Computed values

ferroelectric orthorhombic hafnium dioxide, Mg-Ti pair (MgHf–TiHf), charge -1, spin 1/2, about C1 symmetry, nucleus: Hf with 7 O at 2.03 to 2.27 Å, 2.24 Å from the atom with the most spin; HSE06 (remark: this charge is never the stable one; the electron may be partly the host's own; the isotropic part lacks core polarization); principal component of A(¹⁷⁷Hf) with the smallest absolute value -14.8 MHz; hafnium-177 hyperfine interaction tensor eigenvalue with the middle absolute value -15.9 MHz; principal component of A(¹⁷⁷Hf) with the largest absolute value -17.5 MHz